{"formula": "TaSiGe2", "sg": "P-4m2", "xc": "DFT (PBEsol)", "formation energy [eV per atom]": 0.71}
{"formula": "GaSbTe3", "case": "nanosheet", "xc": "RPBE", "density of states within about 0.2 eV of the Fermi level [states/eV per atom]": 0.391}